[r²SCAN] CoPd (#51), pressurized to 20 GPa: density of states N(E) averaged over approximately EF ± 0.2 eV = 0.750 states/eV per atom, mean Fermi velocity ⟨vF⟩ = 3.613 10⁵ m/s, spin polarisation in the vicinity of the Fermi level = -68.78 %, maximum spin magnetic moment on a single atom = 2.133 Bohr magnetons; vs observed: CoPd (phase not stated) at ambient pressure: ordered moment = 2 μB (for Co, neutron diffraction)
[r²SCAN] V2NbCo3 (#123) (remark: doubtful: it relaxed to a cell whose proportions differ from the given one's by over 8%): S-wave velocity of the polycrystalline material = 3.374 km s⁻¹, θD^el = 478.7 K